Computed values

We ran GGA-PBEsol on a thin film exposing the (101) face of Mg3RhAg2 intermetallic (≈9-Å-thick layer, indices in the ordered crystal's lattice basis) (remark: doubtful) and found that its DOS near EF (about ±0.2 eV) is 0.373 states/eV per atom.

When BaSr2SnN (P2/m) is calculated with r²SCAN, the DOS near EF (about ±0.4 eV) is 0.849 states/eV per atom.

When the (11-20) surface of SrRhF6 (R-3m) (7.2 Å film) is calculated with GGA-PBEsol, the workfunction is 7.4 eV.

We ran SevenNet-0 (machine-learned potential) on the (0001) surface of MgCu2Zn4 (R-3m) (6.2 Å film) and found that its E_surf is 1.0 J/m².

When MgLaCu2Ga2 intermetallic (P-3m1) is calculated with MACE-MPA-0 (machine-learned potential), the shear modulus (VRH average) is 34.08 GPa, the E_VRH is 86.68 GPa, the C11 is 127.5 GPa, the C12 is 45.99 GPa, the C13 is 34.20 GPa and the C33 is 94.67 GPa.

We ran GGA-PBEsol on the (110) facet of CoPtCuAl5 intermetallic (P4mm) (8.0 Å thick layer) and found that its E_surf is 1.5 J/m².

When the (110) facet of Ag3CuAl3 intermetallic (I4mm) (8.4 Å thick layer) is calculated with vdW-DF-cx (remark: doubtful: the k-mesh, or the interpolation on it, may be too coarse), the workfunction is 4.3 eV.

We ran r²SCAN on Pt substituting for Si in Zn2SiO4 (I-42d) (1 in 4) (remark: doubtful) and found that its substitution energy E_sub is 11.0 eV.

When lanthanum bismuth oxide (La2BiO5) (P1) is calculated with optB88-vdW, the theoretical largest Eg near the Fermi energy is 1.057 eV and the theoretical HOMO-LUMO energy gap ΔEHL is 1.057 eV.

We ran GGA-PBEsol on BaSrCuSi2O7 (P21) (remark: doubtful) and found that its electron effective mass m* is 1.48 m_0.

When the (100) facet of Nb4Ru intermetallic (C2/m) (12.9 Å thick layer) is calculated with HSE03+SOC, the DOS near EF (about ±0.2 eV) is 0.790 states/eV per atom.

When TeP2O6F2 (P-3) is calculated with SevenNet-l3i5+D3(BJ) (machine-learned potential) (remark: without LO-TO splitting), the highest-frequency Γ mode without LO–TO splitting is 998 cm⁻¹.

We ran GGA-PBEsol on CuAlSSe (Ama2) (remark: doubtful: the gap is so narrow that the bands may be inverted) and found that its electron effective mass m* is 0.15 m_0.

We ran HSE on the (11-20) facet of BaLa2Co intermetallic (P-3m1) (10.1 Å thick layer) and found that its theoretical electronic band gap is 0.0 eV.

We ran r²SCAN on yttrium aluminum carbide (Y6Al2C) (Fm-3m) and found that its atomic volume is 25 Å³ per atom.

When ScMoCr4 intermetallic (F-43m) is calculated with r²SCAN, the formation energy per atom is 0.2 eV per atom.